Simulation summary

At the HSE12 level, W$_3$Zn$_2$CdAl$_6$ (Fmmm) shows a density of states N(E) averaged over approximately E$_F$ ± 0.4 eV of 0.055 states/eV per atom.
According to LDA (VWN), Sc2MnNiAu8 (I4/mmm) has a density of states N(E) averaged over approximately E$_F$ ± 0.4 eV of 0.548 states/eV per atom, a degree of spin polarisation around E$_F$ of -11.24 % and a largest local magnetic moment (spin contribution) of 3.877 μB.